DFT results

vanadium tetrafluoride (I4/mmm, #139), element: V by r²SCAN+U+V → mean U by linear response in r2SCAN 5.51 eV, mean V to the ligands by linear response in r2SCAN 1.23 eV
AgFeBr4 (P-42c), element: Fe by r²SCAN+U+V → mean U by linear response in r2SCAN 3.97 eV, mean V to the ligands by linear response in r2SCAN -0.15 eV
strontium copper cobalt fluoride (SrCuCoF7) (C2/c, #15), element: Cu by r²SCAN+U+V → mean U by linear response in r2SCAN 7.63 eV, mean V to the ligands by linear response in r2SCAN 1.29 eV